Formula  Symmetry  Case  Functional  Remark  Mean electronic relative permittivity  Long-wavelength refractive index (mean over directions)
monoclinic Ba3Sr3As2PBr3  #8  +1.2% biaxial strain in the (010) plane  DFT (PBEsol)  doubtful  6.007  2.451